Simulation summary

TaTmB4 [P6/mmm] was studied in r2SCAN (remark: 4f moments left out), where its net spin moment equals 0.0 μB/atom.